DFT results

Calculations on atomic B on the Si/Ti-terminated TiSi(210) surface (axes b < c < a, 1.0 B atoms/nm², most stable site) with rev-vdW-DF2 (remark: this method missed its lab check on pure metals) yield an adsorption energy for BH3(g) + * → B* + 3/2 H2(g) (negative if exothermic) of 0.47 eV.